crystal	system	method	remark	result
Pd at the coincidence boundary between Cu (111) and hexagonal wurtzite AlN (0001) terminated by Al	one solute atom per 0.72 nm², matched at 13:9 surface cells, rotated by 13.9°, AlN strained by -2.2% and -2.2%	PBEsol	the same calculation in r2SCAN missed its lab check; an idealized interface, with no sites tried inside the AlN; the conductor would break within itself first; includes a transfer of charge that parted faces wouldn't have	solute-induced change in the work of separation per solute atom in the Rice-Wang model, solute on the AlN side after fracture (negative = embrittling) -0.57 eV
hexagonal gallium nitride	complex formed by a manganese-on-gallium substitution and interstitial fluorine, charge 0, spin 3/2, about Cs symmetry, nucleus: Mn with 1 F at 1.82 Å and 4 N at 1.92 to 2.02 Å, part of the defect and with the most spin	PBEsol on HSE06 geometries	transition-metal guests' couplings missed their lab check; the orbital term is left out, and may be large	isotropic part of the manganese-55 hyperfine interaction -92.0 MHz; ⁵⁵Mn dipolar HFC constant (A∥ − A_iso)/2 19.8 MHz
interstitial O at the coincidence interface of tetragonal MoSi2(110) with O-terminated α-quartz SiO2(0001)	one solute atom per 1.59 nm², matched at 9:7 surface cells, rotated by 19°, SiO2 strained by 4.4% and 4%	r2SCAN	not checked against measurements; an idealized interface, with no sites tried inside the SiO2; the partner has distorted; the fracture surfaces are metastable; the conductor would break within itself first; the bare oxygen-rich face may have a lower form	free-surface segregation energy from an interstitial site in bulk MoSi2 (negative if bound), solute on the MoSi2 fracture surface -4.75 eV
hydroxylated α-cristobalite SiO2(101) (single silanols, 4.9 OH/nm²)	reaction O-H* + La(iPrCp)3 → O-La(iPrCp)2* + iPrCpH (first ligand exchange), 1.63 nm² cell	r2SCAN+rVV10	not checked against measurements	adsorption energy E_ads of the reactant (negative = exothermic) -1.76 eV; reaction energy from separated reactants to separated products -0.37 eV; reaction energy from separated reactants to separated products at the most favorable site found -1.12 eV; reaction energy from isolated reactants to adsorbed products (before desorption) -1.62 eV; desorption energy of the gas-phase product 1.25 eV